Computed values

BaGa4K2Si8Te24 (space group #89) by r²SCAN+rVV10, for its lowest face => γ_s 0.20 J/m²
AlPt8Si8Ti7 (space group #216) by r²SCAN, for its lowest face => γ_s 1.73 J/m², workfunction ϕ 4.37 eV
O4SiZn2-II by r²SCAN+rVV10, for its lowest face => γ_s 1.29 J/m², ionisation potential (IP) of the facet 7.74 eV
O6ScY3 (space group #148) by r²SCAN, for its lowest face => γ_s 1.36 J/m², ionisation potential (IP) of the facet 4.79 eV